First-principles data

1. the hcp Os(0001) / bcc W(110) junction, listed from the bottom up, matched at 15:14 surface cells, strained by up to 1%, each crystal's close-packed rows turned from the last one's by 11°: r2SCAN meta-GGA (remark: an idealized interface) electrons lost per unit area by the lower Os (Bader analysis, negative if gained) -3.7 e/nm², net Bader charge per unit area of the upper W 3.7 e/nm²